Simulation summary

Formula, Case, Theory, Remark, Result
antimony–osmium neutral-atom pair in isolation, "spin-polarized (unrestricted), lowest state found", scalar-relativistic r²SCAN, -, net number of unpaired spins (1.1 Å apart) 1; net number of unpaired spins (1.2 Å apart) 1; net number of unpaired spins (1.3 Å apart) 1; net number of unpaired spins (1.4 Å apart) 1; net number of unpaired spins (1.5 Å apart) 1; net number of unpaired spins (1.6 Å apart) 1
manganese–gallium neutral-atom pair in isolation, "spin-polarized (unrestricted), lowest state found", scalar-relativistic r²SCAN, -, net number of unpaired spins (0.6 Å apart) 0.00; net number of unpaired spins (0.7 Å apart) 0.00; net number of unpaired spins (0.8 Å apart) 0.00; net number of unpaired spins (0.9 Å apart) 0.00; net number of unpaired spins (1 Å apart) 0.00; net number of unpaired spins (1.1 Å apart) 2
niobium–technetium neutral-atom pair in isolation, "spin-polarized (unrestricted), lowest state found", scalar-relativistic r²SCAN, -, net number of unpaired spins (0.9 Å apart) 0.00; net number of unpaired spins (1 Å apart) 0.00; net number of unpaired spins (1.8 Å apart) 0.00
rhenium–bismuth neutral-atom pair in isolation, "spin-polarized (unrestricted), lowest state found", scalar-relativistic CCSD(T), unlike r2SCAN's, net number of unpaired spins (1.5 Å apart) 0.00; net number of unpaired spins (1.8 Å apart) 2